Simulation summary

At the PBEsol level, trigonal In$_{2}$AlP$_{3}$ [P-3m1, No. 164] (remark: without LO-TO splitting) shows an ω$_{max}$(Γ) of 274 cm-1.
At the PBE+D3(BJ) level, trigonal Hg$_{2}$SSe [P3m1, No. 156] (remark: doubtful) shows an elastic tensor component C$_{44}$ of 10.12 GPa, a Poisson's ratio (Voigt–Reuss–Hill average) of 0.395, a longitudinal sound velocity v$_{l}$ (polycrystalline) of 2.947 km/s, a transverse wave speed c$_{T}$ in a polycrystalline solid of 1.227 km/s and a θ$_{D}$^el of 136.2 K.